{"formula": "C4H4I2HgN2", "sg": "C2/c", "xc": "MS-PBEl", "me* [m_e]": 0.65}
{"formula": "wurtz-stannite AgCd2GaS4", "case": "ε_[001] = -3.6%, uniaxial", "xc": "GGA-PBEsol", "me* [m_e]": 0.13}